DFT results

hcp Ru (P63/mmc); r²SCAN; lowest zone-center optical phonon frequency (negative if imaginary): 192.2 1/cm
HgCd2Zn2S5 (R3m); GGA-PBE; unit cell dimension a: 4.053 Å; c-axis lattice parameter: 50.21 Å; ρ: 4.996 g/cc; nearest-neighbor distance averaged over all atoms: 2.444 Å; shortest Cd–X distance (X in the first shell): 2.533 Å; maximum first-shell Cd–neighbour separation r_max: 2.557 Å
AgLi intermetallic (P4/mmm); RPBE; electronic DOS in a window of about ±0.2 eV centered on the Fermi energy: 0.298 states/eV per atom; Fermi velocity averaged over the Fermi surface: 9.728 10⁵ m/s
Na3SbS4 (I-43m), +6.75% [001]/[110] shear strain; MACE-MPA-0+D3(BJ) (machine-learned potential); strain energy: 1.837 meV per atom; shearing stress: 0.405 GPa
BaFe2PbO6 (barium iron lead oxide) (P4/mmm); GGA-PBE; magnetic moment per atom: 0.72 μB/atom
Sn2TiS3Se3 (P3m1), under uniaxial strain of -2.4% in the [1-100] direction, other dimensions fixed; PBE+D3(BJ) (remark: doubtful: the gap is so narrow that the bands may be crossed or inverted); theoretical minimum direct band gap: 0.287 eV
Ag3Cu2Cl5 (silver copper chloride) (C2/m), -2% equibiaxial strain in (010); GGA-PBEsol (remark: doubtful); mean in-plane stress σ_∥ (positive = tensile): -0.785 GPa
CsCl-type AgMg, P = 6 GPa; PBEsol+D3(BJ); electronic DOS in a window of about ±0.2 eV centered on the Fermi energy: 0.252 states/eV per atom; Fermi velocity averaged over the Fermi surface: 13.55 10⁵ m/s
SiNb2N3 (P-3m1); MACE-MPA-0 (machine-learned potential) (remark: without LO-TO splitting); highest phonon wavenumber at q = 0 (without LO–TO splitting): 604 1/cm
YScTa2O8 (yttrium scandium tantalum oxide) (P2); MACE-MPA-0 (machine-learned potential); lowest zone-center optical phonon frequency (negative if imaginary): 92.97 1/cm
Gd2LaNi9 intermetallic (R-3m); PBE+U; magnetic moment per atom: 1.11 μB/atom
SnPbGe2 (tin lead germanide) (R3m), ε_[0001] = +0.5%, uniaxial; revPBE; electronic DOS in a window of about ±0.2 eV centered on the Fermi energy: 0.112 states/eV per atom
CdSr3F8 (cadmium strontium fluoride) (C2/m); PET-MAD-S 1.6 (machine-learned potential); bulk elastic modulus: 81 GPa
Ca2TiMnO6 (calcium titanium manganese oxide) (Fm-3m); PBE+U (remark: not the ground state); largest on-site spin moment: 2.725 μ_B
Li8PbO6 (R-3), +4.5% shear strain between [1-100] and [0001]; GLLB-SC (remark: doubtful); directionally averaged hole effective mass (harmonic mean): 2.090 mₑ
CoAl intermetallic (R-3m), +0.5% equibiaxial strain in (0001); r2SCAN+rVV10; electronic DOS in a window of about ±0.2 eV centered on the Fermi energy: 0.621 states/eV per atom; Fermi velocity averaged over the Fermi surface: 3.522 10⁵ m/s; DOS spin polarization near E_F: -48.99 %; largest on-site spin moment: 1.790 μ_B